SrPd2GeP (I4mm) by r2SCAN+SOC -> volume 18.7 Å3/atom